First-principles data

r2SCAN meta-GGA predicts that AgMg₁₁Ba in C2/m has a n(Ba 5p) per atom summed over filled states of 6.0, a centre of gravity of the occupied Ba 5p states with respect to the Fermi energy of -13.65 eV, a n(Ag 4d) per atom summed over filled states of 9.9 and a centre of gravity of the occupied Ag 4d states with respect to the Fermi energy of -5.14 eV.
r2SCAN+U predicts that Pu₃NpBa₄O₁₂ in R3̄ has a n(Ba 5p) per atom summed over filled states of 5.9, a DOS-weighted average of E − E_VBM over occupied Ba 5p states of -12.47 eV, a n(Np 6d) per atom summed over filled states of 1.5, a DOS-weighted average of E − E_VBM over occupied Np 6d states of -3.82 eV, a n(Np 5f) per atom summed over filled states of 3.8 and a DOS-weighted average of E − E_VBM over occupied Np 5f states of -0.78 eV.
r2SCAN+rVV10 predicts that C36H34N4O4 in P-1 has a n(C 2p) per atom summed over filled states of 2.7, a DOS-weighted average of E − E_VBM over occupied C 2p states of -5.98 eV, a n(H 1s) per atom summed over filled states of 0.6, a DOS-weighted average of E − E_VBM over occupied H 1s states of -6.86 eV, a n(O 2p) per atom summed over filled states of 4.3 and a DOS-weighted average of E − E_VBM over occupied O 2p states of -5.60 eV.
r2SCAN meta-GGA gives Ga₃InCa₃ in C2/m a n(Ga 4p) per atom summed over filled states of 2.8 and a centre of gravity of the occupied Ga 4p states with respect to the Fermi energy of -1.92 eV.
r2SCAN meta-GGA gives W4Mo in I4/m a n(W 5d) per atom summed over filled states of 4.9, a centre of gravity of the occupied W 5d states with respect to the Fermi energy of -3.22 eV, a n(Mo 4d) per atom summed over filled states of 5.2 and a centre of gravity of the occupied Mo 4d states with respect to the Fermi energy of -3.14 eV.
r2SCAN meta-GGA gives Ga₅InZn in P4/mmm a n(Ga 4s) per atom summed over filled states of 1.3, a centre of gravity of the occupied Ga 4s states with respect to the Fermi energy of -5.45 eV, a n(Ga 4p) per atom summed over filled states of 2.0 and a centre of gravity of the occupied Ga 4p states with respect to the Fermi energy of -3.92 eV.
r2SCAN+U predicts that Th₃Ce₃O₁₁ in Pm has a n(Th 5f) per atom summed over filled states of 0.6, a centre of gravity of the occupied Th 5f states with respect to the Fermi energy of -3.60 eV, a n(O 2p) per atom summed over filled states of 4.7 and a centre of gravity of the occupied O 2p states with respect to the Fermi energy of -3.93 eV.
r2SCAN+U predicts that CuYb₂Ge₄O₁₂ in P1̄ has a n(Ge 4s) per atom summed over filled states of 0.5, a DOS-weighted average of E − E_VBM over occupied Ge 4s states of -7.48 eV, a n(Ge 4p) per atom summed over filled states of 1.0, a DOS-weighted average of E − E_VBM over occupied Ge 4p states of -4.39 eV, a n(O 2p) per atom summed over filled states of 5.0 and a DOS-weighted average of E − E_VBM over occupied O 2p states of -2.64 eV.
r2SCAN+U predicts that ZnFeF5 in P21/c has a n(Zn 3d) per atom summed over filled states of 9.9, a DOS-weighted average of E − E_VBM over occupied Zn 3d states of -3.15 eV, a n(Fe 3d) per atom summed over filled states of 5.5, a DOS-weighted average of E − E_VBM over occupied Fe 3d states of -5.48 eV, a n(F 2p) per atom summed over filled states of 5.7 and a DOS-weighted average of E − E_VBM over occupied F 2p states of -2.71 eV.
r2SCAN meta-GGA predicts that Be₂NaRb₇O₆ in P1̄ has a n(Rb 4p) per atom summed over filled states of 5.9, a DOS-weighted average of E − E_VBM over occupied Rb 4p states of -10.79 eV, a n(O 2p) per atom summed over filled states of 5.3 and a DOS-weighted average of E − E_VBM over occupied O 2p states of -1.10 eV.
r2SCAN meta-GGA predicts that La₆N₅F in C2/m has a n(La 5d) per atom summed over filled states of 1.5, a centre of gravity of the occupied La 5d states with respect to the Fermi energy of -2.58 eV, a n(La 4f) per atom summed over filled states of 0.2, a centre of gravity of the occupied La 4f states with respect to the Fermi energy of -2.48 eV, a n(N 2p) per atom summed over filled states of 4.0 and a centre of gravity of the occupied N 2p states with respect to the Fermi energy of -2.71 eV.
r2SCAN meta-GGA gives RuCs₃F₇ in P4/mbm a n(Cs 5p) per atom summed over filled states of 5.9, a DOS-weighted average of E − E_VBM over occupied Cs 5p states of -7.15 eV, a n(Ru 4d) per atom summed over filled states of 5.6, a DOS-weighted average of E − E_VBM over occupied Ru 4d states of -4.09 eV, a n(F 2p) per atom summed over filled states of 5.6 and a DOS-weighted average of E − E_VBM over occupied F 2p states of -4.33 eV.
r2SCAN meta-GGA predicts that Ni₂LaCa in Amm2 has a n(La 5d) per atom summed over filled states of 2.5, a centre of gravity of the occupied La 5d states with respect to the Fermi energy of -2.02 eV, a n(La 4f) per atom summed over filled states of 0.2, a centre of gravity of the occupied La 4f states with respect to the Fermi energy of -1.52 eV, a n(Ni 3d) per atom summed over filled states of 9.0 and a centre of gravity of the occupied Ni 3d states with respect to the Fermi energy of -1.69 eV.
r2SCAN meta-GGA predicts that Pd₃RhMg₄ in R3̄m has a n(Rh 4d) per atom summed over filled states of 9.0, a centre of gravity of the occupied Rh 4d states with respect to the Fermi energy of -2.13 eV, a n(Pd 4d) per atom summed over filled states of 9.6 and a centre of gravity of the occupied Pd 4d states with respect to the Fermi energy of -3.43 eV.
r2SCAN meta-GGA gives CrY₃Na₄S₈ in R3̄m a n(Y 4d) per atom summed over filled states of 1.8, a n(Cr 3d) per atom summed over filled states of 4.6, a DOS-weighted average of E − E_VBM over occupied Cr 3d states of -1.69 eV, a n(S 3p) per atom summed over filled states of 4.9 and a DOS-weighted average of E − E_VBM over occupied S 3p states of -1.72 eV.
r2SCAN+U gives potassium tetrafluorocobaltate(II) in C2/m a n(K 3p) per atom summed over filled states of 6.0, a DOS-weighted average of E − E_VBM over occupied K 3p states of -12.00 eV, a n(Co 3d) per atom summed over filled states of 7.1, a DOS-weighted average of E − E_VBM over occupied Co 3d states of -2.15 eV, a n(F 2p) per atom summed over filled states of 5.8 and a DOS-weighted average of E − E_VBM over occupied F 2p states of -3.54 eV.
r2SCAN meta-GGA predicts that Cu₂LaSrSi₂ in P3̄m1 has a n(Si 3p) per atom summed over filled states of 3.6 and a centre of gravity of the occupied Si 3p states with respect to the Fermi energy of -1.87 eV.
r2SCAN meta-GGA gives Mn7Pd9 in I4/mmm a n(Mn 3d) per atom summed over filled states of 5.4, a centre of gravity of the occupied Mn 3d states with respect to the Fermi energy of -3.27 eV, a n(Pd 4d) per atom summed over filled states of 9.4 and a centre of gravity of the occupied Pd 4d states with respect to the Fermi energy of -3.01 eV.
r2SCAN meta-GGA predicts that Ag₆La₅Ba in Cmmm has a n(Ag 4d) per atom summed over filled states of 9.7 and a centre of gravity of the occupied Ag 4d states with respect to the Fermi energy of -5.02 eV.
r2SCAN meta-GGA predicts that Fe3Co4Ge2 in P-3m1 has a n(Fe 3d) per atom summed over filled states of 6.7, a centre of gravity of the occupied Fe 3d states with respect to the Fermi energy of -3.33 eV, a n(Co 3d) per atom summed over filled states of 7.9, a centre of gravity of the occupied Co 3d states with respect to the Fermi energy of -2.68 eV, a n(Ge 4s) per atom summed over filled states of 1.4 and a centre of gravity of the occupied Ge 4s states with respect to the Fermi energy of -10.35 eV.
r2SCAN meta-GGA predicts that Mg14MnZn in P-6m2 has a n(Mn 3d) per atom summed over filled states of 5.6, a centre of gravity of the occupied Mn 3d states with respect to the Fermi energy of -3.53 eV, a n(Zn 3d) per atom summed over filled states of 10 and a centre of gravity of the occupied Zn 3d states with respect to the Fermi energy of -7.40 eV.
r2SCAN meta-GGA predicts that V₂ZnTe₂O₁₀ in P1̄ has a n(Te 5p) per atom summed over filled states of 1.8, a DOS-weighted average of E − E_VBM over occupied Te 5p states of -4.47 eV, a n(O 2p) per atom summed over filled states of 4.9 and a DOS-weighted average of E − E_VBM over occupied O 2p states of -2.91 eV.
r2SCAN+rVV10 gives RuK₂ONI₅ in Pnma a n(K 3p) per atom summed over filled states of 6.0, a DOS-weighted average of E − E_VBM over occupied K 3p states of -13.10 eV, a n(Ru 4d) per atom summed over filled states of 6.8, a DOS-weighted average of E − E_VBM over occupied Ru 4d states of -2.52 eV, a n(O 2p) per atom summed over filled states of 3.9 and a DOS-weighted average of E − E_VBM over occupied O 2p states of -7.27 eV.
r2SCAN meta-GGA predicts that TlCs₃Te₂O₈ in P3̄m1 has a n(Te 5s) per atom summed over filled states of 0.7, a DOS-weighted average of E − E_VBM over occupied Te 5s states of -8.11 eV, a n(Te 5p) per atom summed over filled states of 1.4, a DOS-weighted average of E − E_VBM over occupied Te 5p states of -3.94 eV, a n(O 2p) per atom summed over filled states of 5.0 and a DOS-weighted average of E − E_VBM over occupied O 2p states of -1.65 eV.